HSE predicts that K2PbSe4Sn2 (space group C2/m, monoclinic) has an a of 17.81 Å, a lattice constant b of 4.202 Å, a c-axis length of 8.635 Å, a volumetric mass density of 4.892 g/cm3, a mean distance to the closest neighbouring atom of 2.856 Å and an interaxial angle β in the conventional cell of 118.2 deg.